First-principles data

| Compound | Symmetry | System | Theory | Result |
|---|---|---|---|---|
| Sc2Pd3Ag | P4mm | +2% biaxial strain in the (001) plane | HSE06 | DOS near EF (about ±0.2 eV) 0.382 states/eV per atom |
| A15 Cr₃Ir | - | at 10 GPa | rMS-RPBEl | DOS near EF (about ±0.2 eV) 1.360 states/eV per atom |
| Co4PtNi3 | C2/m | -2.25% biaxial strain in the (100) plane, other dimensions held | r²SCAN | DOS near EF (about ±0.2 eV) 0.996 states/eV per atom; electron spin polarization in an energy window around EF -70.33 %; largest atomic spin magnetic moment 1.916 Bohr magnetons |
| Pd3NiAu2 | P4/mmm | - | PBEsol+SOC | DOS near EF (about ±0.2 eV) 0.951 states/eV per atom; largest atomic spin magnetic moment 0.830 Bohr magnetons; maximum absolute local orbital moment 0.098 Bohr magnetons |